Calculated properties

1. melt-quenched amorphous InGaZnO4 (quench rate 3 K/ps), In atom (bonded to 5 O; to 6 O without the defect; 2.41 Å from the defect) at an O vacancy holding one H (charge +1; as H on metal; the missing O was bonded to 2 In and 1 Ga; nearest metals Ga at 1.9 Å, In at 2.0 Å, In at 2.4 Å, Ga at 3.3 Å and Zn at 3.4 Å): LAK on r²SCAN geometries (remark: such values missed their lab check, which had only other elements; a learned potential made the glass) C_Q(¹¹⁵In) -342 MHz
2. an extra N atom in amorphous TiSi, in one cell, at the most stable site, with nearby atoms Si 1.80, Ti 2.06, Ti 2.07, Ti 2.19, Ti 2.19, Ti 2.35 Å away, without zero-point energy: r2SCAN (remark: not checked against measurements; a learned potential made the glass) energy change per atom on dissolving from N2 gas into the most stable site -2.34 eV
3. Cl-covered NiAl(110) (4.3 Cl/nm² on the terrace), etch step *NiCl + *Cl → NiCl2(g) (the Ni is an adatom, and takes Cl from the terrace), simulation cell with a 0.92 nm² cross-section parallel to the surface: transition-state theory on r²SCAN+rVV10 (remark: not checked against measurements; the products lie above the transition state) log10 of the rate constant in reciprocal seconds for surmounting the barrier from the start of the path, at 25 °C 9.8, log10 of the rate constant in reciprocal seconds for surmounting the barrier from the start of the path, at 250 °C 10.8, log10 of the rate constant in reciprocal seconds for surmounting the barrier from the start of the path, at 600 °C 11.3
4. carbon [Fd-3m], nearest-neighbor H_i–Al_C pair, charge 0, atom: C with 1 H at 1.10 Å, 3 C at 1.52 to 1.54 Å and 1 Al at 2.01 Å, 1.1 Å from the defect: r²SCAN ΔSCF (remark: such values missed their lab check; it made C-H's shift too negative) change in carbon 1s binding energy from its perfect-crystal value -0.13 eV
5. WSi2 [I4/mmm], free-standing 0.78 nm thick (001) film, 6 atomic layers, both faces Si-terminated and cut 1.29 Å above the next W layer: PBEsol on rescaled r²SCAN geometries (remark: not checked against measurements) formation energy per atom relative to the parent bulk crystal at 0 K 0.589 eV/atom, excess energy normalized by the nominal surface area at 0 K 2.75 J m⁻²
6. tantalum [Im-3m], migration of the Cl interstitial: r²SCAN+rVV10 + harmonic transition-state theory on rescaled r²SCAN geometries and vibrations (remark: not checked against measurements; most of the impurity would be trapped at vacancies, so a measured diffusivity would be lower) log10 of the diffusion coefficient in m²/s at 100 °C -21.8, log10 of the diffusion coefficient in m²/s at 400 °C -15.2, log10 of the diffusion coefficient in m²/s at 800 °C -12.1, apparent activation energy of the diffusion coefficient at 400 °C 1.11 eV, common logarithm of the diffusion frequency factor D₀ in m²/s at 400 °C -6.8
7. o-Hf0.5Zr0.5O2(100) on a-SiO2, O vacancy (charge +2; 0.4 Å into the orthorhombic Hf0.5Zr0.5O2 from the interface; nearest its centre are O at 1.6 Å, Hf at 2.2 Å and Zr at 2.3 Å) in a stack: PBEsol on HSE06 geometries (remark: atoms' shifts narrowly missed their lab check; one small model of the interface; the alloy is an ordered stand-in; atoms move off their sites) initial-state O 1s XPS shift produced by the defect at a single atomic site 1.6 Å from its center 0.42 eV, initial-state Hf 4f XPS shift produced by the defect at a single atomic site 2.2 Å from its center 0.93 eV, initial-state Zr 3d XPS shift produced by the defect at a single atomic site 2.3 Å from its center 0.68 eV, initial-state O 1s XPS shift produced by the defect at a single atomic site 2.3 Å from its center 0.68 eV, initial-state O 1s XPS shift produced by the defect at a single atomic site 2.4 Å from its center 0.76 eV, defect-induced initial-state O 1s binding-energy shift for one atom 2.9 Å from the defect center (lower-valued of 2 site types at that distance) 0.27 eV
8. nickel monosilicide [Pnma], suspended 0.47 nm diameter [001]-oriented nanowire, 8-atom Ni4Si4 repeat unit: r2SCAN broken-bond fraction of the ideal bulk-truncated structure (bulk bonds ≤ 2.72 Å) 50 %, fraction of atoms with CN < CN_bulk in the ideal bulk-truncated structure 100 %
9. α-cristobalite SiO2(101) terminated by 4.9 non-geminal single silanol groups per nm², reaction O-Hf(C5H5)2Cl* + H2O → O-Hf(C5H5)2(OH)* + HCl (co-reactant's ligand exchange; following O-H* + HfCp2Cl2 → O-Hf(C5H5)2Cl* + HCl; the grafted Hf is bonded to one O of the surface), cell cross-section 1.63 nm² parallel to the surface: rev-vdW-DF2//r²SCAN+rVV10 (remark: not checked against measurements) adsorption energy before reaction, E(adsorbed) − E(separated) -0.68 eV, energy of the separated products relative to the separated reactants 0.50 eV, E(adsorbed products) − E(separated reactants), before desorption 0.35 eV, energy cost of desorbing the gaseous product from the surface 0.15 eV
10. diffusion of the pair of substitutional S and a vacancy on Al sites along the Σ5 (310)[001] symmetric tilt grain boundary in L12 Al3Sc: RPBE (remark: not checked against measurements) diffusion barrier along [001] 1.31 eV, diffusion barrier along [1-30] 2.04 eV, lowest-direction migration energy relative to bulk 0.08 eV, migration barrier in the easiest direction minus the bulk's, plus the segregation energy -2.10 eV
11. CoSi2 [Fm-3m], fluorite-type structure, in shear on (001) along [110], other stresses relaxed: PBEsol (remark: not checked against measurements; in r2SCAN an instability sets in before the peak) engineering shear strain γ_m corresponding to the stress maximum 35 %
12. amorphous HfO2 with 6.7 OH per nm², (cyclopentadienyl)tris(dimethylamido)hafnium adsorbed on a full inhibitor layer of methanesulfonic acid (bound by MeSO3H + OH* → CH3SO3* + H2O; 4.2 per nm²), less one molecule per cell,, 1.19 nm² cell: r²SCAN+rVV10 (remark: one patch of a glass that a learned potential made; the reference layer relaxed to a lower form) d(N_mol···H_inh), shortest 2.31 Å, Hf height of the precursor above the pristine layer's top heavy atom 1.6 Å, adsorbate net charge from Bader analysis 0.03 e